First-principles data

compound	system	method	remark	result
(110)-oriented silicon with hydrogen surface termination outside the reaction site	those unreacted Si-H bonds that were held in place (8 per cell) around the step SiH3CH3(g) → SiH3* + CH3* (at two bonded surface atoms (bare Si and bare Si)), 1.3 nm² cell	finite-field PBEsol	not checked against measurements; each bond is taken as a local mode	total stretching-mode intensity I<sub>IR</sub> before the reaction step (surface-normal field) 61 km/mol
α-cristobalite SiO<sub>2</sub>(101) surface with 4.9 single silanol groups per nm²	those unreacted O-H bonds that were held in place (2 per cell) around the step O-H* + Hf(OMe)4 → O-Hf(OMe)3* + MeOH, 1.6 nm² cell	finite-field PBEsol	not checked against measurements; the product may have lower forms; each bond is taken as a local mode	total integrated IR intensity of their stretching bands after the step (out-of-plane polarization) 19 km/mol
hydroxylated α-Al<sub>2</sub>O<sub>3</sub>(0001) (15.3 bridging OH/nm²)	those unreacted O-H bonds that were held in place (16 per cell) around the step O-SiMe3* + AlMe3 → O-AlMe2* + SiMe4 (earlier: SiMe3(NMe2) binds at O-H and loses NMe2 as HNMe2), 1.4 nm² cell	finite-field PBEsol	not checked against measurements; each bond is taken as a local mode	total stretching-mode intensity I<sub>IR</sub> before the reaction step (surface-normal field) 69 km/mol